{"formula": "intermetallic SrIrRh2Ga4", "sg": "R-3m", "case": "neutral Va(Ir) center, 32-atom cell", "xc": "r²SCAN", "DOS near EF (about ±0.4 eV) [states/eV per atom]": 0.367}